C9H12O3S (P21) | r2SCAN+rVV10 shifted to the HSE06 gap | direct absorption onset at α = 1 μm⁻¹: 4.77 eV | theoretical absorption onset energy minus bandgap: 0.09 eV | direct absorption onset at α = 10 μm⁻¹: 4.86 eV | direct-transition absorption coefficient α(589 nm): 0.00 per μm | ideal solar conversion efficiency of a 0.5 micron thick PV cell without phonon-assisted absorption: 0.0 %
monoclinic CsAgCaBr₄ (#11) | r2SCAN+rVV10 shifted to the HSE06 gap | direct absorption onset at α = 1 μm⁻¹: 4.62 eV | theoretical absorption onset energy minus bandgap: 0.21 eV | direct absorption onset at α = 10 μm⁻¹: 5.32 eV | direct-transition absorption coefficient α(589 nm): 0.00 per μm | ideal solar conversion efficiency of a 0.5 micron thick PV cell without phonon-assisted absorption: 0.0 %
monoclinic Cs₂NaTiF₆ (#12) | r2SCAN+U shifted to the HSE06 gap | direct absorption onset at α = 1 μm⁻¹: 7.95 eV | theoretical absorption onset energy minus bandgap: 4.69 eV | direct absorption onset at α = 10 μm⁻¹: 8.09 eV | direct-transition absorption coefficient α(589 nm): 0.00 per μm | ideal solar conversion efficiency of a 0.5 micron thick PV cell without phonon-assisted absorption: 0.2 %
tetragonal CsSrBr₂Cl (#123) | r2SCAN+rVV10 shifted to the HSE06 gap | direct absorption onset at α = 1 μm⁻¹: 5.90 eV | theoretical absorption onset energy minus bandgap: 0.28 eV | direct absorption onset at α = 10 μm⁻¹: 6.64 eV | direct-transition absorption coefficient α(589 nm): 0.00 per μm | ideal solar conversion efficiency of a 0.5 micron thick PV cell without phonon-assisted absorption: 0.0 %
monoclinic C₁₄H₈Br₂ (#15) | r2SCAN+rVV10 shifted to the HSE06 gap | direct absorption onset at α = 1 μm⁻¹: 3.61 eV | theoretical absorption onset energy minus bandgap: 0.05 eV | direct absorption onset at α = 10 μm⁻¹: 3.66 eV | direct-transition absorption coefficient α(589 nm): 0.00 per μm | ideal solar conversion efficiency of a 0.5 micron thick PV cell without phonon-assisted absorption: 0.8 %
alpha-chromium oxyhydroxide (#160) | r2SCAN+U+rVV10 shifted to the HSE06 gap | direct absorption onset at α = 1 μm⁻¹: 5.08 eV | theoretical absorption onset energy minus bandgap: 0.45 eV | direct absorption onset at α = 10 μm⁻¹: 5.41 eV | direct-transition absorption coefficient α(589 nm): 0.00 per μm | ideal solar conversion efficiency of a 0.5 micron thick PV cell without phonon-assisted absorption: 0.0 %
triclinic C₂₆H₃₆N₂O₆P₂ (#2) | r2SCAN+rVV10 shifted to the HSE06 gap | direct absorption onset at α = 1 μm⁻¹: 5.61 eV | theoretical absorption onset energy minus bandgap: 0.05 eV | direct absorption onset at α = 10 μm⁻¹: 5.92 eV | direct-transition absorption coefficient α(589 nm): 0.00 per μm | ideal solar conversion efficiency of a 0.5 micron thick PV cell without phonon-assisted absorption: 0.0 %
orthorhombic RbK₂AgBr₄ (#63) | r2SCAN+rVV10 shifted to the HSE06 gap | direct absorption onset at α = 1 μm⁻¹: 4.29 eV | theoretical absorption onset energy minus bandgap: 0.07 eV | direct absorption onset at α = 10 μm⁻¹: 4.88 eV | direct-transition absorption coefficient α(589 nm): 0.00 per μm | ideal solar conversion efficiency of a 0.5 micron thick PV cell without phonon-assisted absorption: 0.0 %
orthorhombic CsGdSiS₄ (#19) | r2SCAN+rVV10 shifted to the HSE06 gap | direct absorption onset at α = 1 μm⁻¹: 3.93 eV | theoretical absorption onset energy minus bandgap: 0.04 eV | direct absorption onset at α = 10 μm⁻¹: 4.52 eV | direct-transition absorption coefficient α(589 nm): 0.00 per μm | ideal solar conversion efficiency of a 0.5 micron thick PV cell without phonon-assisted absorption: 0.1 %
NaBiCo2F8 (Cmmm) | r2SCAN+U shifted to the HSE06 gap | direct absorption onset at α = 1 μm⁻¹: 5.49 eV | theoretical absorption onset energy minus bandgap: 0.59 eV | direct absorption onset at α = 10 μm⁻¹: 6.13 eV | direct-transition absorption coefficient α(589 nm): 0.00 per μm | ideal solar conversion efficiency of a 0.5 micron thick PV cell without phonon-assisted absorption: 0.0 %
orthorhombic CaAgPO₄ (#63) | r2SCAN shifted to the HSE06 gap | direct absorption onset at α = 1 μm⁻¹: 4.96 eV | theoretical absorption onset energy minus bandgap: 1.17 eV | direct absorption onset at α = 10 μm⁻¹: 6.63 eV | direct-transition absorption coefficient α(589 nm): 0.00 per μm | ideal solar conversion efficiency of a 0.5 micron thick PV cell without phonon-assisted absorption: 0.0 %
Rb3GaF6 (P21/c) | r2SCAN shifted to the HSE06 gap | direct absorption onset at α = 1 μm⁻¹: 8.65 eV | theoretical absorption onset energy minus bandgap: 0.41 eV | direct absorption onset at α = 10 μm⁻¹: 9.17 eV | direct-transition absorption coefficient α(589 nm): 0.00 per μm | ideal solar conversion efficiency of a 0.5 micron thick PV cell without phonon-assisted absorption: 0.0 %